First-principles data

golden-rule ionisation rates on PBE orbitals with energies matched to HSE06 predicts that a 1.15 µm, 1×10¹⁵ cm⁻³ doped Al2Ga2As3P layer has an electron ionisation threshold energy of 3.31 eV.

golden-rule ionisation rates on PBE orbitals with energies matched to HSE06 gives a 1.15 µm, 1×10¹⁵ cm⁻³ doped AlIn3P4 layer an electron ionisation threshold energy of 3.64 eV.

golden-rule ionisation rates on PBE orbitals with energies matched to HSE06 predicts that a 1 µm, 1×10¹⁵ cm⁻³ doped AlGaAs2 layer has an electron ionisation threshold energy of 3.28 eV.

golden-rule ionisation rates on PBE orbitals with energies matched to HSE06 gives a 0.5 µm thick In4AsP3 layer with a doping concentration of 5 × 10¹⁶ cm⁻³ an electron ionisation threshold energy of 3.53 eV.